Zr at the Σ17 (530)[001] symmetric tilt grain boundary in bcc Mo, substituting for Mo 3.6 Å from the boundary plane, one solute atom per 0.87 nm² / r²SCAN (remark: this method missed its lab check) / segregation energy from a substitutional site in bulk Mo (negative if bound): 0.20 eV